DFT results

We ran DFT (PBEsol) on the fcc Cu Σ13 (510)[001] symmetric tilt GB with O at the boundary (solute coverage 1.02 atoms/nm²) (remark: the same calculation in r2SCAN missed its lab check) and found that its most negative segregation energy among the sites, from the most stable site in bulk Cu (negative = attractive) is -1.32 eV.